Simulation summary

r2SCAN predicts that tin incorporated on the lead sublattice (Sn_Pb) in beta-plumbic oxide (1/8 substitution) has a computed energy separation between the highest filled and lowest empty states of 0.000 eV.

HSE06 predicts that a neutral Sb-on-Te antisite (next to 3 Au, 2 Ba and 1 Sb) in BaAuSbTe3 (P21/m) (24-atom cell) has a computed energy separation between the highest filled and lowest empty states of 0.000 eV.